DFT results

Q: What does r2SCAN give for RbF3 (P2_13)?
A: The magnetic moment is 0.00 μB per atom.

Task: estimate the r2SCAN result for Sr2NiSbO6 (I4/m).
Answer: magnetic moment 0.10 μB per atom